Simulation summary

- Ta3VMn4 in P4/mmm: r²SCAN density of states at the Fermi level with spin-orbit coupling 0.41 per eV per atom, cohesive energy with SOC 5.12 eV/atom